Compound & Case & Method & Remark & Result \\
\hline
a-InGaZnO (In:Ga:Zn = 1:4:1) & O atom (bonded to 3 Ga and 1 Zn; 3.06 Å from the defect) at interstitial H (charge +1; as a hydroxyl; nearest metals Ga at 2.5 Å, In at 2.7 Å, Ga at 2.8 Å, In at 3.1 Å and Ga at 3.2 Å) & LAK on r2SCAN geometries & such values missed their lab check; a learned potential made the glass & C_Q (e²qQ/h) of ¹⁷O 2.87 MHz \\
CH3C(CH3)CH3 adsorbed on Mo/N-terminated β-Mo2N(001) & - & rev-vdW-DF2 & - & net adsorbate charge (Bader partitioning of the electron density) -0.45 e; adsorption-induced work function shift Δφ for a surface area of 1.08 nm² per adsorbate -0.20 eV; highest harmonic wavenumber of the adsorbate 3003 cm⁻¹ \\
acid hydrolysis of the B–F bond in [B(OH)F$_{2}$–F]⁻ by H$_{3}$O⁺ in aqueous solution & 3 additional explicit water molecules, 1 M etchant, dissociative pathway & PBE0-D3(BJ)/SMD//B3LYP-D4 & this method missed its lab check; the change with temperature is unreliable; rough, as its top isn't a saddle & log10 k (Eyring, per bond, k in s⁻¹, 80 °C, 1 M etchant) 1.0; log10 k (Eyring, per bond, k in s⁻¹, 160 °C, 1 M etchant) 1.6 \\
amorphous InGaZnO4 of low density (5.53 g/cm³) & In atom (bonded to 6 O; 2.69 Å from the defect) at interstitial H (charge -1; as a hydroxyl; nearest metals In at 2.5 Å, In at 2.7 Å, Zn at 2.7 Å, In at 2.7 Å and In at 2.9 Å) & HSE06 on r2SCAN geometries & such values missed their lab check, which had only other elements; a learned potential made the glass; metals trap two of the electrons, and in HSE06 such forms are almost never as stable as charge +1; includes a lasting rearrangement of the glass & indium-115 quadrupolar coupling C_Q 157 MHz \\